Computed values

Cu₁₂AlGe₃ (space group Im-3m) by vdW-DF3-opt2 => theoretical band gap 0.00 eV
WTiSiC3 (space group P3m1), (11-20) surface, 4.7 Å film by PBEsol+DMFT => largest long-lived d-shell local moment in the paramagnetic state 0.056 μ_B, max. d-shell μ_inst 1.496 μ_B
Cs2NiCl5 (space group I4mm) by WC => maximum site-projected spin moment 0.649 μ_B
Zr₂RuPtGe₂ (space group Pmc2₁) by r2SCAN => theoretical band gap 0.00 eV
tetragonal strontium hafnate, H at the O position (6-fold site), sublattice concentration 1/18 by HSE06 (remark: doubtful: the moment doesn't fit the electron count, so bands are partly filled on this k-mesh) => theoretical widest DOS gap near the Fermi level EF 5.341 eV, theoretical energy gap between occupied and unoccupied states 0.000 eV, cell spin magnetic moment 0.510 μ_B, maximum site-projected spin moment 0.032 μ_B [experiment: undoped SrHfO3 (cubic perovskite, Pm-3m): band gap 6.1 eV]
Sc₄Al₃N₇ (space group Cm), neutral vacancy on the Al sublattice (site 1 of 3), supercell of 42 atoms by r2SCAN+D3(BJ)-ATM (remark: doubtful: the moment doesn't fit the electron count, so bands are partly filled on this k-mesh) => cell spin magnetic moment 1.983 μ_B, maximum site-projected spin moment 0.311 μ_B
InAl₃P₄ (space group R3m), neutral vacancy on the Al sublattice (site 1 of 3), supercell of 32 atoms by mTASK (remark: doubtful: the moment doesn't fit the electron count, so bands are partly filled on this k-mesh) => cell spin magnetic moment 1.517 μ_B, maximum site-projected spin moment 0.271 μ_B
Pt6NiZn2 (space group Fmmm), (001) surface, 11.7 Å film by HSE06 => DOS within ~0.2 eV of EF 0.522 states/eV per atom